Simulation summary

GaSb (gallium antimonide), Sb antisite on the Ga site, N↑ − N↓ equivalent to 1 μB at q = +1 and 0 μB at q = 0 by DD-r2SCAN (remark: such values missed their lab check) => ΔE_rel at q = +1, initial geometry q = 0 0.06 eV, Huang–Rhys factor for lattice relaxation after the charge-state change 0 → +1, evaluated in charge state +1 5.1, effective mode energy in charge state +1, one-dimensional +1/0 configuration coordinate 10 meV, ΔE_rel at q = 0, initial geometry q = +1 0.05 eV, Huang–Rhys factor for lattice relaxation after the charge-state change +1 → 0, evaluated in charge state 0 4.7, effective mode energy in charge state 0, one-dimensional +1/0 configuration coordinate 10 meV
beta-gallium oxide (C2/m), P replacing O, O site with 3 Ga ligands, mean bond length 1.91 Å, net spin moment 0 μB when the charge is +1 and 1 μB when it is 0, metastable geometry at charge +1 by r2SCAN (remark: a lower electronic state was found; one charge is never the lowest (negative U); such values missed their lab check) => ΔE_rel at q = +1, initial geometry q = 0 1.92 eV
α-quartz SiO2 (P3221), C on O's site next to interstitial Li, net spin 1 μB at charge +2 and 2 μB at charge +1, in a metastable form at charge +2 by r2SCAN (remark: one charge is never the lowest (negative U); it has rearranged away from the named sites; the pair isn't bound at some charges; from an extrapolated curve; such values missed their lab check) => ΔE_rel at q = +2, initial geometry q = +1 1.31 eV
sapphire (alumina), C replacing Al, N↑ − N↓ equivalent to 2 μB at q = +3 and 1 μB at q = +2 by HISS (remark: such values missed their lab check) => ΔE_rel at q = +3, initial geometry q = +2 1.51 eV, Huang–Rhys factor for lattice relaxation after the charge-state change +2 → +3, evaluated in charge state +3 22, effective mode energy in charge state +3, one-dimensional +3/+2 configuration coordinate 59 meV, ΔE_rel at q = +2, initial geometry q = +3 1.63 eV, Huang–Rhys factor for lattice relaxation after the charge-state change +3 → +2, evaluated in charge state +2 23, effective mode energy in charge state +2, one-dimensional +3/+2 configuration coordinate 64 meV
zinc-blende GaP (F-43m), vacancy of P, net spin 1 μB at charge 0 and 0 μB at charge -1 by DD-r2SCAN (remark: one charge is never the lowest (negative U); such values missed their lab check) => ΔE_rel at q = 0, initial geometry q = -1 0.54 eV, ΔE_rel at q = -1, initial geometry q = 0 0.82 eV
cubic indium oxide, Au replacing In, In site with 6 O ligands, mean bond length 2.18 Å, net spin moment 1 μB when the charge is +1 and 0 μB when it is 0, metastable geometry at charge 0 by r2SCAN (remark: one charge is never the lowest (negative U); such values missed their lab check) => ΔE_rel at q = +1, initial geometry q = 0 0.95 eV, Huang–Rhys factor for lattice relaxation after the charge-state change 0 → +1, evaluated in charge state +1 25, effective mode energy in charge state +1, one-dimensional +1/0 configuration coordinate 33 meV, ΔE_rel at q = 0, initial geometry q = +1 0.99 eV, Huang–Rhys factor for lattice relaxation after the charge-state change +1 → 0, evaluated in charge state 0 32, effective mode energy in charge state 0, one-dimensional +1/0 configuration coordinate 27 meV
MgO (magnesium oxide), B replacing Mg, N↑ − N↓ equivalent to 1 μB at q = 0 and 0 μB at q = -1 by HSE06 (remark: such values missed their lab check) => ΔE_rel at q = 0, initial geometry q = -1 2.86 eV
hexagonal lanthanum oxide (P3̄m1), Ni replacing La, N↑ − N↓ equivalent to 1 μB at q = -2 and 0 μB at q = -3 by DD-r2SCAN (remark: it has rearranged away from the named sites; a lower electronic state was found; such values missed their lab check) => ΔE_rel at q = -2, initial geometry q = -3 1.26 eV, Huang–Rhys factor for lattice relaxation after the charge-state change -3 → -2, evaluated in charge state -2 48, effective mode energy in charge state -2, one-dimensional -2/-3 configuration coordinate 22 meV, ΔE_rel at q = -3, initial geometry q = -2 1.61 eV, Huang–Rhys factor for lattice relaxation after the charge-state change -2 → -3, evaluated in charge state -3 63, effective mode energy in charge state -3, one-dimensional -2/-3 configuration coordinate 22 meV
ZnO (zinc oxide), Bi replacing Zn, N↑ − N↓ equivalent to 1 μB at q = +2 and 0 μB at q = +1 by DD-r2SCAN (remark: such values missed their lab check) => ΔE_rel at q = +2, initial geometry q = +1 0.70 eV, Huang–Rhys factor for lattice relaxation after the charge-state change +1 → +2, evaluated in charge state +2 15, effective mode energy in charge state +2, one-dimensional +2/+1 configuration coordinate 40 meV, ΔE_rel at q = +1, initial geometry q = +2 0.76 eV, Huang–Rhys factor for lattice relaxation after the charge-state change +2 → +1, evaluated in charge state +1 16, effective mode energy in charge state +1, one-dimensional +2/+1 configuration coordinate 41 meV
monoclinic InGaZnO₄ (IGZO) (P2/m), complex formed by Si replacing Ga and the In vacancy, with cation order, In site, 6×O, ⟨d⟩ = 2.19 Å, m = 1 μB (q = +1), 2 μB (q = 0), metastable structures for q = +1 and q = 0 by HSE06 (remark: the same atoms are lower as another defect; may be a broken-symmetry spin state; one charge is never the lowest (negative U); depends on the cell's size; from an extrapolated curve; such values missed their lab check) => ΔE_rel at q = +1, initial geometry q = 0 0.55 eV, Huang–Rhys factor for lattice relaxation after the charge-state change 0 → +1, evaluated in charge state +1 16
GaN (gallium nitride), complex formed by P replacing N and interstitial Ga, overall spin moment 0 μB when the defect charge is +3, 1 μB when it is +2, metastable arrangement when it is +3 by HSE06 (remark: one charge is never the lowest (negative U); such values missed their lab check) => ΔE_rel at q = +3, initial geometry q = +2 0.88 eV, Huang–Rhys factor for lattice relaxation after the charge-state change +2 → +3, evaluated in charge state +3 36, effective mode energy in charge state +3, one-dimensional +3/+2 configuration coordinate 21 meV, ΔE_rel at q = +2, initial geometry q = +3 0.69 eV, Huang–Rhys factor for lattice relaxation after the charge-state change +3 → +2, evaluated in charge state +2 34, effective mode energy in charge state +2, one-dimensional +3/+2 configuration coordinate 17 meV
monoclinic HfO2 (P21/c), N on O's site next to a vacancy of O, on the O site with 4 Hf neighbours at a mean 2.20 Å and the O site with 3 Hf neighbours at a mean 2.08 Å, net spin 0 μB at charge +1 and 1 μB at charge 0 by HISS (remark: such values missed their lab check) => ΔE_rel at q = +1, initial geometry q = 0 1.28 eV, Huang–Rhys factor for lattice relaxation after the charge-state change 0 → +1, evaluated in charge state +1 41, effective mode energy in charge state +1, one-dimensional +1/0 configuration coordinate 26 meV, ΔE_rel at q = 0, initial geometry q = +1 1.24 eV, Huang–Rhys factor for lattice relaxation after the charge-state change +1 → 0, evaluated in charge state 0 39, effective mode energy in charge state 0, one-dimensional +1/0 configuration coordinate 26 meV
quartz-type germanium dioxide, S replacing O, overall spin moment 0 μB when the defect charge is +2, 1 μB when it is +1, metastable arrangement when it is +2 by HSE06 (remark: the same atoms are lower as another defect; a lower electronic state was found; such values missed their lab check) => ΔE_rel at q = +2, initial geometry q = +1 2.42 eV, ΔE_rel at q = +1, initial geometry q = +2 3.09 eV
AlAs (aluminum arsenide), Al antisite on the As site, N↑ − N↓ equivalent to 2 μB at q = 0 and 1 μB at q = -1 by HISS (remark: such values missed their lab check) => ΔE_rel at q = 0, initial geometry q = -1 0.31 eV, Huang–Rhys factor for lattice relaxation after the charge-state change -1 → 0, evaluated in charge state 0 13, effective mode energy in charge state 0, one-dimensional 0/-1 configuration coordinate 23 meV, ΔE_rel at q = -1, initial geometry q = 0 0.33 eV, Huang–Rhys factor for lattice relaxation after the charge-state change 0 → -1, evaluated in charge state -1 12, effective mode energy in charge state -1, one-dimensional 0/-1 configuration coordinate 26 meV
rutile SnO2 (P42/mnm), Ca on Sn's site, net spin 3 μB at charge +1 and 2 μB at charge 0 by r2SCAN (remark: the spin is unsure; a lower electronic state was found; one charge would lose its carrier to a band; such values missed their lab check) => ΔE_rel at q = +1, initial geometry q = 0 0.32 eV, Huang–Rhys factor for lattice relaxation after the charge-state change 0 → +1, evaluated in charge state +1 6.2, effective mode energy in charge state +1, one-dimensional +1/0 configuration coordinate 16 meV, ΔE_rel at q = 0, initial geometry q = +1 0.39 eV, Huang–Rhys factor for lattice relaxation after the charge-state change +1 → 0, evaluated in charge state 0 10, effective mode energy in charge state 0, one-dimensional +1/0 configuration coordinate 16 meV
Si (silicon), complex formed by substitutional Ge and substitutional Zn, N↑ − N↓ equivalent to 2 μB at q = 0 and 1 μB at q = -1 by HISS (remark: the spin is unsure; such values missed their lab check) => ΔE_rel at q = 0, initial geometry q = -1 0.16 eV, Huang–Rhys factor for lattice relaxation after the charge-state change -1 → 0, evaluated in charge state 0 6.4, effective mode energy in charge state 0, one-dimensional 0/-1 configuration coordinate 24 meV, ΔE_rel at q = -1, initial geometry q = 0 0.18 eV, Huang–Rhys factor for lattice relaxation after the charge-state change 0 → -1, evaluated in charge state -1 6.3, effective mode energy in charge state -1, one-dimensional 0/-1 configuration coordinate 29 meV